DFT results

Al2NP in P3m1, trigonal / PET-OMat-S (machine-learned potential) / C44: 54.54 GPa / Poisson's ratio (Hill): 0.275 / Vickers hardness (empirical model): 9.033 GPa / v_L (polycrystal): 8.454 km s⁻¹ / speed of sound (shear waves, polycrystal): 4.712 km s⁻¹ / Debye temperature from elastic constants: 630.0 K
LaK2RbBr6 in R3, rhombohedral, +1% (0001) biaxial strain, out-of-plane dimension fixed / WC / E(ε) − E(0): 0.875 meV per atom / average in-plane stress (tensile positive): 0.336 GPa
ordered In0.25Al0.75As in R3m, rhombohedral / PBEsol / calculated smallest direct gap: 0.924 eV
InBa3O in Pm-3m, cubic / TM / cell volume per atom: 32 Å³/atom
SnZn2SiAs2P2 in P1, triclinic / r²SCAN / cell volume per atom: 22 Å³/atom
ordered Mg0.5Hg0.5Te in P3m1, trigonal / HSE06 / calculated smallest direct gap: 1.001 eV / direction-averaged hole mass m_h (harmonic mean): 0.212 m_0
Sn2AgSc in P4/mmm, tetragonal / rMS-RPBEl / ΔE_f: -0.4 eV per atom
KCaI2Br in Cmcm / vdW-DF-C09 / conduction-band effective mass: 0.62 m_0
Zn2BeMgTe4 in R3m, rhombohedral / HSE06 / calculated smallest direct gap: 2.583 eV
GaLiSSe in R3m, rhombohedral / v2-sregTM / DOS near E_F (about ±0.2 eV): 0.080 states/eV per atom
IrMoTa2 in P4/mmm, tetragonal / PBEsol / ΔE_f: -0.4 eV per atom
Ag2PbSe2O8 in R-3m / r2SCAN-L / conduction-band effective mass: 0.52 m_0
Au3Mo in P6_3/mmc, hexagonal, using the MoIr3 cell parameters / rMS-RPBEl / calculated bandgap: 0.0 eV
CdMgGe2P4 in I-4, tetragonal / r²SCAN / ΔE_f: -0.3 eV per atom
Au4Lu in I4/mmm, tetragonal / HSE06 / DOS near E_F (about ±0.2 eV): 0.360 states/eV per atom
LiBaOH in P4/nmm / sX-LDA / calculated bandgap: 2.8 eV